Calculated properties

1. AgLi2PS4 (I-42m), +6.75% shear strain between [100] and [001]: M06-2X theoretical energy band gap 5.61 eV
2. monoclinic ordered In0.25Ga0.5Al0.25P (Cm): r2SCAN+rVV10 theoretical energy band gap 1.74 eV
3. hexagonal KBC (P6_3/mmc): PBEsol (remark: doubtful: the gap is so narrow that the bands may be crossed or inverted) theoretical energy band gap 0.03 eV
4. monoclinic InGa2NSbAs (Cm): vdW-DF3-opt2 theoretical energy band gap 0.00 eV
5. monoclinic Bi3AgO6 (P2/m), keeping the CuBi3O6 lattice: PBEsol theoretical energy band gap 0.69 eV
6. tetragonal ordered Mg0.75Hg0.25O (P4/mmm): LDA theoretical energy band gap 0.00 eV
7. Mg3ZnO4 (Cmmm), +2% biaxial strain in the (001) plane: evGW@r2SCAN theoretical energy band gap 6.51 eV
8. alpha-WC, (11-20) biaxial strain, ε = +3%: AM05 theoretical energy band gap 0.00 eV; vs observed: unstrained WC (P-6m2): band gap = 0 eV (a metal, no gap)
9. tetragonal Sn4Ca (I4/mmm): MS1 theoretical energy band gap 0.00 eV
10. orthorhombic SnCaSSe (Pmm2): LDA theoretical energy band gap 0.16 eV
11. hexagonal AgCsSe (P6_3/mmc): N12-SX theoretical energy band gap 1.13 eV
12. trigonal Zn3Pb3SeTe5 (P3m1), under 1.5 GPa pressure: TASK theoretical energy band gap 0.51 eV